DFT results

Q: What does r2SCAN+rVV10 give for the reaction O-H* + MoO2Cl2 → O-MoO2Cl* + HCl at a full inhibitor layer of bis(dimethylamino)dimethylsilane (bound by SiMe2(NMe2)2 + H* → SiC4H12N* + C2H7N; 1.7 per nm²) on amorphous HfO2 with 6.7 OH/nm² (A = 1.19 nm² per cell) (remark: not checked against measurements; one patch of a glass that a learned potential made)?
A: The reaction energy to the fully separated products, referenced to the separated reactants is -0.88 eV.

Q: What does transition-state theory on r2SCAN+rVV10 give for tris(tert-butoxy)(hydroxy)silane adsorbed on a full inhibitor layer of (dimethylamino)trimethylsilane (bound by SiMe3(NMe2) → SiC5H14N* + ½ H2; 2.0 per nm²) on bare (110) face of tungsten (A = 1.48 nm² per cell) (remark: not checked against measurements; with estimated vibrations)?
A: The Arrhenius activation energy of molecular desorption at 250 °C is 0.74 eV, the log10 of the desorption prefactor of the molecularly adsorbed species in s⁻¹ at 250 °C is 19.7, the lg(k_des/s⁻¹), molecular desorption, T = 150 °C is 10.8 and the lg(k_des/s⁻¹), molecular desorption, T = 250 °C is 12.6.

Task: estimate the RPBE//r2SCAN+rVV10 result for the reaction C4H9S* → C4H8 + SH* at a full inhibitor layer of butanethiol (bound by BuSH → C4H9S* + ½ H2; 5.6 per nm²) on bare (110) face of copper (A = 1.08 nm² per cell) (remark: r2SCAN+rVV10 missed its lab check on layers' densities and losses; a surface atom is also pulled from its site; other bonds change too).
Answer: reaction energy ΔE, products in the adsorbed state 0.90 eV, energy of reaction to the separated products -0.18 eV and E_des of the gaseous product -1.08 eV

Q: What does RPBE//r2SCAN+rVV10 give for the reaction RuCp2 → Ru(C5H5)* + C5H5* (RuCp2 = bis(cyclopentadienyl)ruthenium) on Ru(0001)-(1×1)-H with H in fcc sites (A = 1.01 nm² per cell) (remark: not checked against measurements)?
A: The reaction energy to the adsorbed products relative to the separated reactants (annealed surface) is 2.05 eV.

Task: estimate the transition-state theory on r2SCAN+rVV10 result for MoO2Cl2 adsorbed on a full inhibitor layer of iodoethane (bound by EtI → C2H5* + I*; 2.6 per nm²), less one molecule per cell, on bare Mo(110) (1.54 nm² cell, gas at 10 Pa) (remark: not checked against measurements; with estimated vibrations).
Answer: base-10 logarithm of the equilibrium fractional coverage of the intact adsorbate at 400 °C, without reactions 0.0

Task: estimate the rev-vdW-DF2//r2SCAN+rVV10 result for the reaction Ru(cymene)(chd) → Ru(cymene)* + chd (with further changes of bonds; Ru(cymene)(chd) = (1,3-cyclohexadiene)(p-cymene)ruthenium) on TiN(111), with a full layer of O in the places of the next N, and H on one O in three (0.93 nm² cell) (remark: not checked against measurements; other bonds change too).
Answer: reaction energy to the adsorbed products, relative to the separated reactants 0.28 eV, reaction energy to the fully separated products, referenced to the separated reactants 0.86 eV and E_des of the gaseous product 0.58 eV

Task: estimate the transition-state theory on HSE06-D3(BJ)//r2SCAN+rVV10 result for the reaction [C6H5O3P]H* + MoCl5 → [C6H5O3P]MoCl4* + HCl at a full inhibitor layer of phenylphosphonic acid (bound by PhPO3H2 + OH* → PC6H6O3* + H2O; 3.6 per nm²) on amorphous Al2O3 with 7.2 OH/nm² (cell footprint 1.11 nm², gas pressure set to 10 Pa) (remark: not checked against measurements; one patch of a glass that a learned potential made; the slab has a lower form; with estimated vibrations).
Answer: activation energy of the reaction from the adsorbed state, from the local Arrhenius slope at 400 °C 2.15 eV, log10 of the forward rate constant from the adsorbed state (s⁻¹) at 400 °C -5.7 and base-10 logarithm of the reactive sticking coefficient, 400 °C -15.1

Q: What does r2SCAN+rVV10 give for H2 adsorbed on β-Si3N4(0001) with 6.0 OH and 6.0 NH per nm², carrying the product of O-H* + Ru(dmpd)2 → O-Ru(dmpd)* + Hdmpd (A = 1.50 nm² per cell) (remark: the precursor's own reaction is doubtful; the slab has a lower form)?
A: The shortest H–Ru distance between the molecule and the surface (H in the molecule, Ru in the surface) is 1.68 angstrom, the largest relative increase in intramolecular H–H bond length on adsorption is 18 % and the q_Bader of the adsorbed molecule is -0.02 e.

Task: estimate the transition-state theory on optB88-vdW//r2SCAN+rVV10 result for tricarbonyl(trimethylenemethane)ruthenium adsorbed on a full inhibitor layer of 1,3-diisopropylimidazol-2-ylidene (bound by IiPr + H* → C9H17N2*; 0.7 per nm²) on methyl-terminated amorphous SiO2 with residual OH (2.8 Si-CH3 and 1.4 OH per nm²), a model of SiOCH (cell footprint 1.45 nm², gas pressure set to 10 Pa) (remark: not checked against measurements; one patch of a glass that a learned potential made; the slab may have a lower form; with estimated vibrations).
Answer: base-10 logarithm of the equilibrium fractional coverage of the intact adsorbate at 250 °C, without reactions -7.2

Q: What does r2SCAN+rVV10 give for the reaction Ru(tmm)(CO)3 → C7H5O3Ru* + H* (by C-H scission; Ru(tmm)(CO)3 = tricarbonyl(trimethylenemethane)ruthenium) at a full inhibitor layer of pyridine (bound by pyridine → C5H4N* + ½ H2; 4.2 per nm²) on bare (111) face of platinum (A = 1.67 nm² per cell) (remark: the inhibitors move aside, over an unknown barrier)?
A: The d(C–H) of the reacting pair at the TS is 1.59 angstrom, the d(H–Pt) of the reacting pair at the TS is 1.61 angstrom and the d(C–Pt) of the reacting pair at the TS is 2.08 angstrom.

Q: What does transition-state theory on rev-vdW-DF2//r2SCAN+rVV10 give for the reaction Ru(EtCp)(C7H8)* + H2 → RuH(C7H8)* + EtCpH on wurtzite CoO(0001) with 5.7 bridging OH per nm² (a model of cobalt's native oxide), carrying the product of Ru(EtCp)2 → C14H17Ru* + H* (by C-H scission, and then H2O leaves to the gas, taking the surface's OH with it) (cell footprint 1.40 nm², gas pressure set to 10 Pa) (remark: not checked against measurements; a higher saddle may lie on the way; a lower path may exist; a spin crossing wasn't calculated; other bonds change too; the precursor's own reaction is doubtful; this method nearly closes the oxide's gap)?
A: The log10 of the site-normalized net reaction rate in s⁻¹ at 150 °C, with competing channels neglected is -13.0, the log10 of the site-normalized net reaction rate in s⁻¹ at 250 °C, with competing channels neglected is -9.6, the log10 of the site-normalized net reaction rate in s⁻¹ at 350 °C, with competing channels neglected is -7.6 and the log10 of the site-normalized net reaction rate in s⁻¹ at 450 °C, with competing channels neglected is -6.2.

Q: What does transition-state theory on rev-vdW-DF2//r2SCAN+rVV10 give for the reaction [C4H9S]* + Ru(EtCp)2 → EtCp* + [C4H9S]Ru(EtCp) (Ru(EtCp)2 = bis(ethylcyclopentadienyl)ruthenium) at a full inhibitor layer of butanethiol (bound by BuSH → C4H9S* + H*; 4.4 per nm²) on NiSi(010) (bare, space group Pnma, shortest axis b) (cell footprint 1.13 nm², gas pressure set to 10 Pa) (remark: not checked against measurements; from a constrained structure, not a true saddle; the final products' energy is unknown; the slab has a lower form; with estimated vibrations)?
A: The log10 of the site-normalized net reaction rate in s⁻¹ at 150 °C, with competing channels neglected is -58.1, the log10 of the site-normalized net reaction rate in s⁻¹ at 250 °C, with competing channels neglected is -47.3 and the log10 of the site-normalized net reaction rate in s⁻¹ at 350 °C, with competing channels neglected is -39.9.